Formula  Symmetry  Case  Functional  Remark  Result  measured
NbP (niobium phosphide)  Cmcm  -  GGA-PBEsol  -  density of states within about 0.2 eV of the Fermi energy 0.548 states/eV per atom; mean carrier speed at the Fermi energy 4.210 10⁵ m/s; intraband plasma frequency ω_p (isotropic average) 4.556 eV; ⟨ρλ⟩ (orientational average) 11.97 10⁻¹⁶ Ω m²  -
B2 RuGa  Pm-3m  -  PW91  -  density of states within about 0.2 eV of the Fermi energy 0.924 states/eV per atom; mean carrier speed at the Fermi energy 4.692 10⁵ m/s; shear modulus (VRH average) 89.03 GPa; Young's modulus E in the Hill approximation 233.0 GPa; c11 296.0 GPa; c12 156.2 GPa  -
scandium silver nitride (Sc3AgN)  Pm-3m  in the Sc3InN lattice  revPBE  -  density of states within about 0.2 eV of the Fermi energy 1.462 states/eV per atom  -
ruthenium tungsten nitride (RuWN)  P4/nmm  -  GGA-PBE  -  density of states within about 0.2 eV of the Fermi energy 0.707 states/eV per atom  -
Au (gold)  -  -  GGA-PBE  -  density of states within about 0.2 eV of the Fermi energy 0.282 states/eV per atom; mean carrier speed at the Fermi energy 13.46 10⁵ m/s; intraband plasma frequency ω_p (isotropic average) 8.980 eV; ⟨ρλ⟩ (orientational average) 8.347 10⁻¹⁶ Ω m²  plasma energy = 9.02 eV (Drude fit to measurements, epsilon infinity taken as 1)
L12 ScPd3  Pm-3m  -  GGA-PBE  -  density of states within about 0.2 eV of the Fermi energy 0.621 states/eV per atom; mean carrier speed at the Fermi energy 3.771 10⁵ m/s  -
intermetallic TiAgCuAl  P4mm  -  GGA-PBEsol  -  density of states within about 0.2 eV of the Fermi energy 0.720 states/eV per atom; mean carrier speed at the Fermi energy 3.740 10⁵ m/s; shear modulus (VRH average) 52.65 GPa; Young's modulus E in the Hill approximation 139.2 GPa; c11 187.2 GPa; c12 88.19 GPa  -
intermetallic AgAl3  P-3m1  -  GGA-PBEsol  -  density of states within about 0.2 eV of the Fermi energy 0.331 states/eV per atom; mean carrier speed at the Fermi energy 10.82 10⁵ m/s; intraband plasma frequency ω_p (isotropic average) 9.207 eV; bare in-plane plasma frequency ω_p,ab 8.950 eV; ω_p ∥ c 9.700 eV; ⟨ρλ⟩ (orientational average) 7.423 10⁻¹⁶ Ω m²  -
AgNiAl3  P3m1  -  r²SCAN  -  density of states within about 0.2 eV of the Fermi energy 0.186 states/eV per atom  -
B2 RhY  -  -  r²SCAN  doubtful  density of states within about 0.2 eV of the Fermi energy 0.329 states/eV per atom; mean carrier speed at the Fermi energy 3.950 10⁵ m/s  -
TaSiC2  P3m1  -  GGA-PBEsol  -  density of states within about 0.2 eV of the Fermi energy 0.283 states/eV per atom; shear modulus (VRH average) 91.08 GPa; Young's modulus E in the Hill approximation 239.4 GPa; c11 380.5 GPa; c12 112.5 GPa; c13 135.3 GPa  -
intermetallic Ga3Ni2  P-3m1  -  r²SCAN  -  density of states within about 0.2 eV of the Fermi energy 0.252 states/eV per atom  -
Cu3Au-type SnNi3  -  -  GGA-PBEsol  -  density of states within about 0.2 eV of the Fermi energy 0.700 states/eV per atom; mean carrier speed at the Fermi energy 1.506 10⁵ m/s; shear modulus (VRH average) 88.62 GPa; Young's modulus E in the Hill approximation 230.0 GPa; c11 275.2 GPa; c12 146.4 GPa  -
NbTa  Pm-3m  on the lattice of NbW  GGA-PBEsol  -  density of states within about 0.2 eV of the Fermi energy 1.344 states/eV per atom; mean carrier speed at the Fermi energy 5.790 10⁵ m/s; intraband plasma frequency ω_p (isotropic average) 9.846 eV; ⟨ρλ⟩ (orientational average) 3.727 10⁻¹⁶ Ω m²  -
B2 RuZr  -  -3% (001) biaxial strain  r²SCAN  -  density of states within about 0.2 eV of the Fermi energy 0.296 states/eV per atom; intraband plasma frequency ω_p (isotropic average) 5.138 eV; bare in-plane plasma frequency ω_p,ab 5.257 eV; ω_p ∥ c 4.890 eV; ⟨ρλ⟩ (orientational average) 15.40 10⁻¹⁶ Ω m²; ρ_0λ within the basal plane 15.02 10⁻¹⁶ Ω m²  -
intermetallic Pt2Al3  P-3m1  at 5 GPa  GGA-PBE  -  density of states within about 0.2 eV of the Fermi energy 0.177 states/eV per atom  -